Calculated properties

PtAl4Si in R-3m, neutral Al-on-Si antisite, 24-atom cell, chemical potentials of the pure elements; DFT-LDA (remark: doubtful: it includes the strain energy of another functional's geometry); formation enthalpy: 0.4 eV
Sc4In2AlN7 in C2/m, neutral Sc-on-In antisite, 42-atom cell, chemical potentials of the pure elements; HSE06 hybrid DFT (remark: doubtful: it includes the strain energy of another functional's geometry); formation enthalpy: -4.8 eV
BiInTe3 in P-1, neutral Bi vacancy, 30-atom cell, from the pure elements; r2SCAN+D3(BJ); formation enthalpy: 1.4 eV
HfZrS2Te2, neutral Hf-on-Te antisite (next to 1 Hf and 2 Zr) in a sheet, 36-atom cell, chemical potentials of the pure elements; r2SCAN+rVV10; formation enthalpy: 4.4 eV
Ta3TiVC5 in R3m, neutral C monovacancy (site 3 of 5), 40-atom cell, chemical potentials of the pure elements; HSE06 hybrid DFT (remark: doubtful: it includes the strain energy of another functional's geometry); formation enthalpy: 0.8 eV
Hf3PtS8, neutral S monovacancy (site 2 of 4) in a sheet, 36-atom cell, chemical potentials of the pure elements; r2SCAN+D3(BJ); formation enthalpy: 3.1 eV
CaPS3 in R-3, neutral P-on-S antisite, 40-atom cell, chemical potentials of the pure elements; TM (remark: doubtful: it includes the strain energy of another functional's geometry); formation enthalpy: 2.6 eV
Ca3Zn8In3 in C2/m, neutral In monovacancy (8-fold site), 28-atom cell, chemical potentials of the pure elements; SevenNet-l3i5 (machine-learned potential); formation enthalpy: 0.8 eV